{"compound": "monoclinic Hf2InO7Y", "space_group": "C2", "method": "AM05", "remark": "doubtful: the cell and its end members may not have kept one structure", "ΔH_mix relative to In2Hf2O7 (C2/m) and Y2Hf2O7 (C2/m) [meV per atom]": 2.682}